Ni2AuAg [C2/m], (010) surface, 5.5 Å film / GGA-PBE / work function Φ: 4.53 eV
HfTaC2 [R-3m] / GGA-PBEsol / theoretical band-gap energy: 0.00 eV
hexagonal La2Al2I [P63/mmc, No. 194], La_Al (q = 0), 30-atom cell / r²SCAN / mean radial displacement of the defect's first coordination shell (positive outward): -0.117 Å / largest displacement of a host atom: 0.470 Å
GeTiSn2O8 [R3m] / GGA-PBEsol / volume per atom: 25.6 Å3/atom
spinel MgRh2O4 [Fd-3m], Cu substituting for Mg, 1 in 8 / GGA-PBE / maximum local spin moment: 0.192 Bohr magnetons
GeSi9 [R3m], neutral Si vacancy (site 1 of 9), 30-atom cell / WC / theoretical energy gap between occupied and unoccupied states: 0.000 eV
tetragonal Be3ZnO4 [I-42m, No. 121], V_Zn (q = 0), under +0.5% of biaxial strain in the (001) plane, 32-atom cell, from the pure elements / GGA-PBE (remark: doubtful: it includes the strain energy of another functional's geometry) / energy of formation: 4.69 eV
In3Al2AsSb4 [R3m], (11-20) surface, 8.9 Å film / PBE+D3(BJ) / electron affinity (EA): 3.89 eV